Computed values

hybrid DFT (HSE06) gives the (11-20) surface of Ti3Pt2NiGe3 in P3m1 (4.1 Å film) a calculated energy gap of 0.68 eV.
v2-sregTM predicts that a (100) film of MoAl (about 8 Å thick, with Ti for the outermost Al) has a density of states within about 0.2 eV of the Fermi energy of 0.810 states/eV per atom.
hybrid DFT (HSE06) predicts that triclinic Hg₃CdBeS₅ in P1, #1 has a V/N of 23.0 Å^3/atom.
mBEEF gives the neutral nitrogen self-interstitial in rhombohedral GaSc₂Y₂N₅ in R3m, #160 (30-atom cell, from the pure elements) (remark: doubtful: it includes the strain energy of another functional's geometry) a formation energy E_f of 2.42 eV.
PBEsol+DMFT gives a (001) thin film of ZnNi₄O₅ (about 7 Å thick ({110} on the underlying cubic axes), with Co for the outermost Ni) a largest long-lived d-shell local moment in the paramagnetic state of 2.887 Bohr magnetons and a largest instantaneous d-electron local moment of 2.908 Bohr magnetons.
DFT-PBEsol gives the (001) surface plane of triclinic CuAg₈ in P-1, #2 (6.1 Å film) a density of states within about 0.2 eV of the Fermi energy of 0.306 states/eV per atom.
hybrid DFT (HSE06) gives a hafnium substitutional on aluminum in zincblende AlN (3.7% Hf) (remark: doubtful) a cell spin magnetic moment of 0.250 Bohr magnetons and a maximum site-projected spin moment of 0.052 Bohr magnetons.
hybrid DFT (HSE06) predicts that the (110) surface plane of cubic InCuRhNb in F-43m, #216 (4.4 Å film) (remark: doubtful: it includes the strain energy of another functional's geometry) has a surface energy γ of 1.69 J m-2.
DFT-PBEsol gives an iron substitutional on tantalum in L12 Rh₃Ta (1 in 8) an energy of substitution of 2.62 eV.
DFT (LDA) gives a neutral Ti vacancy (next to 8 Ni and 6 Ti) in Ti3MoNi2 in P4/mmm (24-atom cell) a density of states within about 0.4 eV of the Fermi energy of 1.008 states/eV per atom.
r²SCAN+D3(BJ) gives an arsenic substitutional on sulfur (site 6 of 6) in trigonal SnNbS₃Se in P3m1, #156 (1 in 18) a density of states within about 0.4 eV of the Fermi energy of 0.326 states/eV per atom.
DFT-PBEsol predicts that a tin substitutional on arsenic (next to 3 Al and 1 In) in triclinic Al₄In₂As₃Sb₃ in P1, #1 (1 in 6) has an energy of substitution of 1.32 eV.